Computed values

Crystal	Symmetry	Functional	Result
Fe2Co9Pd	P3m1, trigonal	MACE-MPA-0 (machine-learned potential)	C44 53.62 GPa; Poisson's ratio (Hill) 0.322; longitudinal wave velocity of the polycrystalline aggregate 5.444 km s⁻¹; transverse sound velocity vt of the polycrystalline aggregate 2.791 km s⁻¹; θD^el 410.3 K
HgBe4S3Se2	Imm2, orthorhombic	GGA-PBEsol	electron band mass 0.33 mₑ
Na2BaPb2Te4	C2/m, monoclinic	GGA-PBEsol	mean bond length between the Na site and its 14 nearest neighbours 3.916 angstrom
NaCaP	F-43m, cubic	GGA-PBEsol	bulk modulus 40 GPa